Calculated properties

When a bilayer of α-In2Se3 (fourfold side down) sliding from AbBcA BcCaB to AbBcA CaAbC stacking (sites lettered from the bottom, anions in capitals) is calculated with r²SCAN+rVV10 (remark: not checked against measurements), the magnitude of the electrostatic potential step across a lone α-In2Se3 layer on this lattice is 1.364 V.